Computed values

HfWN in Cm, #8, [100]–[001] shear strain: +2.25% by DFT (PBE) → mean distance to the nearest neighbour 2.131 Å, shortest distance from W to its first shell of neighbours 2.092 Å, longest distance from W to its first shell of neighbours 2.213 Å
Mo7CrN8 in Cm, -1% biaxial strain in the (001) plane by PET-OMat-S (machine-learned potential) → energy relative to the unstrained cell 2.818 meV/atom, mean in-plane stress, positive in tension -4.620 GPa
Mg5Cd2O7 in C2/m, #12 by HSE06 hybrid DFT → calculated smallest direct gap 4.061 eV
MgHg2S2Se in P3m1, #156 by DFT (PBE) (remark: doubtful: the gap is so narrow that the bands may be inverted) → hole mass (harmonic mean over directions) 0.095 m_e